Computed values

When cyclo[CCH₂CH₂CHCHCH₂CH₂CH]* → cyclo[CCCH₂CH₂CHCHCH₂CH₂]* + H* on Ru(0001) is calculated with rev-vdW-DF2 (remark: this method missed its lab check), the ETS − EIS, with the adsorbed reactant as initial state is 0.07 eV. We ran r2SCAN+rVV10//rev-vdW-DF2 on the reaction C2H5* → CH3* + CH2* on Mo(111) (remark: the same calculation in rev-vdW-DF2 missed its lab check) and found that its ETS − EIS, with the adsorbed reactant as initial state is 1.17 eV.